SnGe (I-4m2, No. 119) | WC | DOS within ~0.2 eV of E_F 0.122 states/eV per atom
PtAu (P4/mmm, No. 123) | GGA-PBEsol | DOS within ~0.2 eV of E_F 0.827 states/eV per atom | Fermi velocity averaged over the Fermi surface 4.871 10⁵ m/s
TaWTi₂Si₄ (Pmm2, No. 25), +2% equibiaxial strain in (100) | GGA-PBE | DOS within ~0.2 eV of E_F 0.504 states/eV per atom
Hf₂VSe₆, two-dimensional structure, biaxially strained in plane by +0.5% | GGA-PBE | DOS within ~0.2 eV of E_F 0.536 states/eV per atom | degree of spin polarisation around E_F 83.91 % | largest on-site spin moment 1.248 μB | elastic strain energy 0.431 meV per atom | mean in-plane stress (σ_xx + σ_yy)/2 (negative in compression) 0.364 N/m
beta-Nb₂N | GGA-PBE (remark: doubtful: the k-mesh, or the interpolation on it, may be too coarse) | DOS within ~0.2 eV of E_F 0.385 states/eV per atom
PdNi₂ (Immm, No. 71), +1.5% uniaxial strain parallel to [001] | WC | DOS within ~0.2 eV of E_F 1.728 states/eV per atom | Fermi velocity averaged over the Fermi surface 2.262 10⁵ m/s | degree of spin polarisation around E_F -82.75 % | largest on-site spin moment 0.773 μB
Ti₄AlSi₃ (Pm, No. 6), -2.4% equibiaxial strain in (010) | r²SCAN | DOS within ~0.2 eV of E_F 0.501 states/eV per atom | elastic strain energy 15.71 meV per atom | mean in-plane normal stress in the tension-positive convention -6.879 GPa
L12 TiPd₃, at the lattice parameters of FePd₃ | r2SCAN+rVV10 (remark: doubtful) | DOS within ~0.2 eV of E_F 0.286 states/eV per atom